| crystal | space group | theory | result |
|---|---|---|---|
| Th₂MoO₅ | I4/m | DFT-HSE06 | calculated band-gap energy 1.37 eV |
| In₁₄WN₁₆ | Pmn2₁ | DFT-r2SCAN | K0 126 GPa |